DFT results

Formula  Symmetry  Functional  Remark  Formation energy [eV per atom]
MgZrCo  No. 63  HSE06  -  -0.03
Ca4LaY3Zn4  No. 8  vdW-DF3-opt2  doubtful: it includes the strain energy of another functional's geometry  -0.20
TiNb2Co6Ga3  No. 71  MACE-MPA-0 (machine-learned potential)  -  -0.38
InAlTe3  No. 11  SOGGA  -  -0.23
BiSO3F  No. 11  r2SCAN  -  -1.55
InGa2P2Bi  No. 8  LAK  doubtful: it includes the strain energy of another functional's geometry  -0.29
CuPt-ordered In2AsSb  R3m  HSE06  doubtful: it includes the strain energy of another functional's geometry  -0.27
CaLa2ZrO6  No. 146  PBEsol  -  -3.42
MgTi2C  No. 194  AM05+SOC  doubtful: it includes the strain energy of another functional's geometry  -0.48
ScInS2  No. 160  BLYP  -  -1.49
InGaSTe2  Cc  PET-OMat-S (machine-learned potential)  -  -0.41
Zr2CrFe3  No. 166  HSE06  not the ground state; doubtful  0.03